Formula	Space group	System	Method	Remark	Substitution energy [eV]
Cd4PbS3Se2	C2/m	Zn(Cd) defect (next to 3 S and 3 Se), 1/12 substitution	mBEEF	doubtful: it includes the strain energy of another functional's geometry	0.21